First-principles data

Within r2SCAN+U, AgMoF8 (P6_3, hexagonal) is found to have a density of 3.42 g/cm³ and an energy above competing phases of 98 meV/atom.

NaBa2NbO4(O2) (Imm2, orthorhombic) was studied in HSE, where its calculated band gap equals 4.7 eV.

RbCuF3 (I4/mcm, tetragonal) was studied in r2SCAN+rVV10, where its volume equals 14 Å³ per atom.

Within derived from the RPA on formation and cohesion (on PBEsol's orbitals), LaB2N3 (Cmc21) is found to have a formation energy per N atom by the RPA of -2.54 eV.